Simulation summary

## RuH₂(PF₃)₄ on Ru(0001) with 10.1 preadsorbed H atoms per nm², cell cross-section 1.59 nm^2
RPBE//rev-vdW-DF2 results
remark: the same calculation in rev-vdW-DF2 missed its lab check on clean surfaces; an adsorbed state may be short-lived; it may split as it lands; the search may have missed a lower arrangement of the layer; it binds differently on the clean surface
adsorption energy difference from the bare surface (positive if weaker): -0.48 eV

## adsorbed CH₂CH₂OH on Mo(110) with preadsorbed C₆H₆ at 1.7 per nm², cell cross-section 1.75 nm^2
RPBE//rev-vdW-DF2 results
remark: the same calculation in rev-vdW-DF2 missed its lab check on clean surfaces; the clean surface was searched harder than the layer; the clean surface's cell may differ in width
adsorption energy difference from the bare surface (positive if weaker): 0.27 eV